Formula  Space group  Method  Remark  Energy of mixing ΔE_mix (reference states: Rb2SbF5 and Cs2SbF5, both in space group Cmcm) [meV per atom]
CsRb3Sb2F10  Amm2  HSE06 hybrid DFT  doubtful: it includes the strain energy of another functional's geometry  3.144